Simulation summary

formula  space group  case  method  remark  ²⁷Al Fermi contact coupling A<sub>iso</sub> [MHz]  ²⁷Al dipolar hyperfine coupling b (A<sub>∥</sub> = a<sub>iso</sub> + 2b) [MHz]
alpha-Al2O3  R-3c  Si on Al's site next to a vacancy of Al, charge 0, spin 1, about C1 symmetry, nucleus: Al with 6 O at 1.82 to 2.00 Å, 1.94 Å from the atom with the most spin  PBEsol on HSE06 geometries  the isotropic part lacks core polarization  -9.16  0.40